Calculated properties

formula; symmetry; system; functional; remark; result
Rb4GaI5; I4; (100) surface, 11.2 Å film; DFT (LDA); -; calculated band gap 3.36 eV
ordered Zr0.5Ti1.5B; No. 8; -; DFT-r2SCAN; -; volume 14.0 Å³ per atom
ZrAsS; Immm; -; DFT-PBEsol; -; bulk modulus 111 GPa
Li2CaBr4; No. 12; -; DFT-PBEsol; -; volume 27.8 Å³ per atom
Ni8CuSn2Sb; No. 8; Sb_Cu⁰, 48 atoms/cell; DFT-HSE06; -; density of states within about 0.4 eV of the Fermi level 0.397 states/eV per atom
HfTi3Mo4N4; No. 107; -; r²SCAN+D3(BJ)-ATM; -; energy of formation -1.22 eV per atom
3C-SiC; F-43m; W substituting for Si, 1 in 27; BLYP; doubtful: the moment doesn't fit the electron count, so bands are partly filled on this k-mesh; "net spin moment of the cell 1.554 μB; largest spin moment on one atom 0.996 μB"
CoAg4Al3; No. 160; v_Co⁰, 32 atoms/cell; DFT-PBEsol; -; "mean outward shift of the defect site's first shell of neighbours -0.053 Å; largest shift of a host atom 0.065 Å"
Sr2La2MgIn3; R3m; -; r²SCAN+SOC; doubtful: it includes the strain energy of another functional's geometry; energy of mixing from La4MgIn3 and Sr4MgIn3 in the R-3m structure 15.26 meV/atom
V5RuGa2; No. 115; -; DFT-r2SCAN; -; density of states within about 0.4 eV of the Fermi level 0.963 states/eV per atom
Ge3Bi2S6; No. 160; v_S⁰ (site 1 of 6), 33 atoms/cell; r²SCAN+rVV10; -; density of states within about 0.4 eV of the Fermi level 0.209 states/eV per atom
TaRhP (001) surface; No. 62; thickness t = 3.6 Å; DFT-HSE06; -; density of states within about 0.2 eV of the Fermi level 0.533 states/eV per atom
PtCu3Al3; No. 160; Pt_Al⁰ (next to 6 Al and 6 Cu), 28 atoms/cell; DFT-PBEsol; -; density of states within about 0.4 eV of the Fermi level 0.376 states/eV per atom
Nb2TeS2; No. 8; -; DFT-r2SCAN; doubtful: it includes the strain energy of another functional's geometry; energy of mixing from Nb2Te3 and Nb2S3 in the C2/m structure 55.58 meV/atom
CaY2Se4; No. 10; -; mBEEF; -; "calculated widest gap near the Fermi level 1.823 eV; calculated gap between filled and empty levels 1.823 eV"
platinum; -; (10-10)-oriented slab, thickness: approx. 10 Å; mBEEF; -; work function 5.72 eV
Y3TaO7; No. 2; Cl_O (site 1 of 7), site fraction 1/28; MACE-MPA-0 (machine-learned potential); -; substitution energy 2.66 eV
Ba3Rh2BiO9; No. 164; -; rSCAN; -; largest spin moment on one atom 0.882 μB
In5Ga2As3Sb4; No. 8; Sb_In⁰ (site 5 of 5), 42 atoms/cell; DFT (LDA); doubtful: the moment doesn't fit the electron count, so bands are partly filled on this k-mesh; calculated gap between filled and empty levels 0.000 eV
In7P5Sb2; No. 1; P_Sb⁰ (site 1 of 2), 28-atom host supercell, chemical potentials taken from the elemental phases; PBEsol+D3; doubtful: it includes the strain energy of another functional's geometry; defect formation energy -0.18 eV
In2Ga2P3Sb; No. 1; v_P⁰ (next to 2 Ga and 2 In), 32-atom host supercell, chemical potentials taken from the elemental phases; PET-OMat-S (machine-learned potential); -; defect formation energy 1.82 eV
Rb4HfTe4 (110) surface; No. 121; thickness t = 15.7 Å; N12; -; electron affinity 1.67 eV
SrZnOTe; Cmc21; (100) surface, 6.4 Å film; DFT-HSE06; -; "mean distance to the nearest neighbour 2.217 Å; distance between the film's outermost nuclei 4.862 Å; shortest distance between two atoms 1.835 Å"
La4MnOS6; No. 186; v_S⁰ (5-fold site), 24 atoms/cell; DFT-HSE06; not the ground state; "calculated gap between filled and empty levels 0.641 eV; net spin moment of the cell 10 μB; largest spin moment on one atom 4.534 μB"
Hf2ZrIrN; No. 63; -; PET-OMat-S (machine-learned potential); -; volume 16.6 Å³ per atom
TaFeGe; P63mc; -; PET-OMat-S (machine-learned potential); -; "shear modulus (Hill average) 68.56 GPa; Young's modulus (Hill average) 180.4 GPa; elastic constant C11 299.9 GPa; elastic constant C12 120.6 GPa; elastic constant C13 126.4 GPa; elastic constant C33 174.3 GPa"
IrCo6Ni5; No. 65; v_Co⁰ (next to 4 Co, 1 Ir and 7 Ni), 36-atom host supercell, chemical potentials taken from the elemental phases; DFT-r2SCAN; -; defect formation energy 1.74 eV
YScIn2N4; P21/m; -; DD-RSH-CAM; -; "calculated widest gap near the Fermi level 2.175 eV; calculated gap between filled and empty levels 2.175 eV"
Co3Ni2O8 (100) surface; No. 12; thickness t = 13.3 Å; DFT-r2SCAN; -; surface energy 0.97 J/m²
fluorite-type PtAl2; Fm-3m; -; r²SCAN+rVV10; -; density of states within about 0.4 eV of the Fermi level 0.372 states/eV per atom
Ta2NbHfO8; No. 47; -; DFT-r2SCAN; -; "density 8.780 g/cm³; mean distance to the nearest neighbour 2.032 Å; lattice constant a 3.020 Å; lattice constant b 6.874 Å; lattice constant c 6.936 Å; mean distance from Nb to its 6 nearest neighbours 2.084 Å"
Pt4SSe6Te; No. 1; N_S, site fraction 1/4; r²SCAN+rVV10; -; "lattice constant a 3.736 Å; lattice constant b 6.464 Å; lattice constant c 11.11 Å; mean distance from the doped site to its 3 nearest neighbours 2.192 Å; change in volume per atom -1.218 %"